Crystal	System	Functional	Remark	Result
fcc rhodium (111) junction with a 3-atomic-plane N-terminated rock-salt TiN(111) liner	stacking sequence from the bottom, 9:7:9 surface-cell match, coherency strain at most 1.2%, relative azimuthal rotation of close-packed rows between neighbours 19° then 19°, untwinned leads of identical orientation	RPBE	the same calculation in r2SCAN missed its lab check; an idealized interface	adhesion energy per unit area at the upper Rh/TiN interface 1.83 J m⁻²
the fcc Cu(111) / 1 atomic plane of bcc W(110) / fcc Cu(111) junction	listed from the bottom up, matched at 9:7:9 surface cells, strained by up to 1.7%, each crystal's close-packed rows turned from the last one's by 7° then 7°, the two leads aligned	RPBE	the same calculation in r2SCAN missed its lab check; an idealized interface	adhesion energy per unit area between the W and the upper Cu 3.40 J m⁻²